First-principles data

YSe$_2$Cl$_2$ (space group C2/m) by r2SCAN+rVV10 → electron mass within layers 1.2 m_e, electron density of states mass 3.4 m_e, effective density of conduction states at 300 K 1.5e+20 per cm³, distance to the next conduction band 1.16 eV, hole mass 3.3 m_e, hole mass within layers 3.8 m_e